DFT results

AlGaN$_{2}$ [No. 156] / RPBE / calculated direct gap E$_{g}$,dir 2.638 eV
HgCdSTe [No. 160], (0001) biaxial strain, ε = +3% / Stillinger-Weber (force field) (remark: without LO-TO splitting) / ω$_{max}$(Γ) 311 1/cm